DFT results

* PtSnY2 (P2_1/m, No. 11): r²SCAN C46 -2.1 GPa
* Br6InNa2Rb (R3, No. 146): r²SCAN+rVV10 Vzz at the Rb nucleus 2.27 ×10²¹ V/m², Rb-site field-gradient asymmetry parameter 0.00, abs(CQ) for Rb 7.33 MHz, highest NQR transition frequency for Rb 3.66 MHz, Vzz at the In nucleus -0.74 ×10²¹ V/m², In-site field-gradient asymmetry parameter 0.00
* BiCoMgO5 (P2_1/c, No. 14): r²SCAN+U modulus of the Co atomic spin moment with SO coupling 2.88 μB
* Se6TaZr2 (C2/m, No. 12): r²SCAN+rVV10 ⟨V_Bader⟩(Zr) 13.2 Å3, ⟨V_Bader⟩(Ta) 13.7 Å3, ⟨V_Bader⟩(Se) 30.6 Å3
* SrLaPd2P2 (P-3m1): r²SCAN bulk modulus K 92 GPa
* CrNi5 (Cmmm): r²SCAN number of electrons in occupied 3d states per Cr atom 5.1, Cr 3d-band center vs. EF (occupied states) -2.18 eV, number of electrons in occupied 3d states per Ni atom 8.8, Ni 3d-band center vs. EF (occupied states) -2.24 eV
* AlSr (P6_3/mmc, No. 194): r²SCAN+rVV10 bandwidth of hyperbolic dispersion 0.00 eV, absorptive part ε2 of the interband dielectric function averaged from 800 to 2500 nm 21
* Ge3PdSr (I4mm, No. 107): r²SCAN bandwidth of hyperbolic dispersion 0.00 eV, absorptive part ε2 of the interband dielectric function averaged from 800 to 2500 nm 30
* CrI6MnTl (P312, No. 149): r²SCAN+U+rVV10 net magnetization 0.27 T
* Co3Fe3Ga6Zr (P-1, No. 2): r²SCAN Zr 4d contribution to N(EF) in states per eV per Zr atom 0.93, Fe 3d contribution to N(EF) in states per eV per Fe atom 0.71, Co 3d contribution to N(EF) in states per eV per Co atom 0.65, Ga 4s contribution to N(EF) in states per eV per Ga atom 0.035, Ga 4p contribution to N(EF) in states per eV per Ga atom 0.25
* quadruple perovskite Cu3DyFe4O12 (Im-3, No. 204): r²SCAN+U C11 346 GPa, C12 145 GPa, C44 104 GPa
* MnNiRb2S4 (Fddd, No. 70): r²SCAN+rVV10 Ni 3d contribution to N(EF) in states per eV per Ni atom 0.56, Mn 3d contribution to N(EF) in states per eV per Mn atom 0.55, S 3p contribution to N(EF) in states per eV per S atom 0.39
* Nb2CuSi2 (C2/m): r²SCAN bulk modulus K 197 GPa
* Tl3Mn2PuSe6 (C2/m): r²SCAN+rVV10 ΔEf -0.90 eV atom⁻¹
* Ba2GaMg (Cmcm, No. 63): r²SCAN net magnetization 0.040 T, spin polarization P at the Fermi energy 21 %
* Ca3Rh2In2 (Pbcm): r²SCAN mean Bader effective charge QB of Ca 1.34 e, mean Bader effective charge QB of Rh -1.47 e, mean Bader effective charge QB of In -0.53 e
* Rb3Te2Tl (Ibam, No. 72): HSE06 calculated electronic band gap 1.65 eV
* Au4Ga2Na (P2_1/c, No. 14): r²SCAN mean Bader effective charge QB of Na 0.83 e, mean Bader effective charge QB of Au -0.52 e, mean Bader effective charge QB of Ga 0.63 e
* GdO8V2Y (I-4m2, No. 119): r²SCAN Vzz at the Gd nucleus 7.63 ×10²¹ V/m², Gd-site field-gradient asymmetry parameter 0.00, abs(CQ) for Gd 234 MHz, highest NQR transition frequency for Gd 117 MHz, Vzz at the Y nucleus 3.21 ×10²¹ V/m², Y-site field-gradient asymmetry parameter 0.00
* Mg2SrY (P4/mmm, No. 123): r²SCAN ħω_p (intraband, unscreened) 3.40 eV, lowest principal unscreened plasma frequency 3.13 eV, lowest plasmon energy 10.24 eV, Q_LSP (−ε′/ε″) at 633 nm 0.29, absorptance averaged over the solar spectrum in the opaque limit 42 %, fraction of daylight transmitted by a 10-nm-thick film 40 %
* CdHg3Te4 (Pmn2_1, No. 31): r²SCAN+rVV10 shear elastic modulus 12.7 GPa, Young's modulus of elasticity 34.6 GPa, Poisson's ratio σ 0.36, ρ 7.32 g/cm3, bulk modulus (K) 42.4 GPa, universal anisotropic index 0.38
* Cs3Se4Ta (Pnma, No. 62): r²SCAN+rVV10 mean atomic volume 38.8 Å3/atom
* Mo3Se8W (P-6m2, No. 187): r²SCAN+rVV10 number of electrons in occupied 5d states per W atom 5.0, tungsten 5d band centre (filled states only, valence band top at zero) -3.14 eV, number of electrons in occupied 4d states per Mo atom 5.2, molybdenum 4d band centre (filled states only, valence band top at zero) -3.04 eV, number of electrons in occupied 4p states per Se atom 4.2, selenium 4p band centre (filled states only, valence band top at zero) -3.59 eV
* AuCr2Pd9 (P4/mmm, No. 123): r²SCAN N(EF) 1.40 per eV per atom
* Ba2O6PbW (C2/m, No. 12): r²SCAN shifted to the HSE06 gap refractive index n (λ → ∞) 2.26, optical permittivity ε_opt 5.09, refractive index at a wavelength of 589 nm 2.36, Δn (long-wavelength limit) 0.023, birefringence Δn at 589 nm 0.022, Abbe coefficient 14
* BaC8 (P6/mmm): r²SCAN small-sphere absorption in water over the 400–700 nm range 59 μm²/μm³, small-sphere absorption in water over the 700–1350 nm range 6.2 μm²/μm³
* Au2Ca2Sb (Immm, No. 71): r²SCAN+rVV10 worst-axis resistivity scaling figure of merit ρ0 × λ 26.3 ×10⁻¹⁶ Ω m²
* AuMgO6Se2 (C2/m, No. 12): r²SCAN electron m* (∥ b) 1.2 m_0, electron mass 13° off the ab-plane normal 20 m_0, electron effective mass in a direction tilted 13 degrees from the a axis 42 m_0
* tetragonal Si3Ta5: r²SCAN (remark: metallic, and in good metals electrons carry most of the heat) electronic part of the thermal conductivity at 300 K derived from the electrical resistivity via the W–F law 9.9 W/(m·K), bulk-to-shear modulus ratio 1.58, longitudinal wave speed cL 5.72 km/s, S-wave velocity VS 3.35 km/s, vm 3.71 km/s, Debye temperature θD 440 K, theoretical minimum κL 1.1 W/(m·K)
* Mg2Rh3Sn2 (R-3m, No. 166): r²SCAN wavelength at the reflectance minimum 390 nm, dip reflectance 34 %
* SrMgSnCl6 (P42nm): r²SCAN+rVV10 mean atomic volume 28.3 Å3/atom
* AlNiY3 (Pnma, No. 62): r²SCAN Vzz at the Ni nucleus 2.18 ×10²¹ V/m², Ni-site field-gradient asymmetry parameter 0.56, abs(CQ) for Ni 8.55 MHz, highest NQR transition frequency for Ni 4.50 MHz, Vzz at the Al nucleus 1.10 ×10²¹ V/m², Al-site field-gradient asymmetry parameter 0.31